{"compound": "hexagonal La2O3", "system": "V_O, charge -1, spin 1/2, on the O site with 6 La at a mean 2.73 Å, about C3v symmetry, nucleus: La with 7 O at 2.31 to 2.75 Å, 3.98 Å from the atom with the most spin, mean of 3 alike", "method": "r2SCAN on HSE06 geometries", "remark": "hardly checked against measurements for such a metal; this charge is never the stable one; the defect's images may have set the spin's place; the orbital term is left out, and may be large; the isotropic part lacks core polarization", "isotropic ¹³⁹La hyperfine coupling a [MHz]": 12.6, "axial ¹³⁹La hyperfine coupling b (A∥ = a + 2b) [MHz]": 0.23}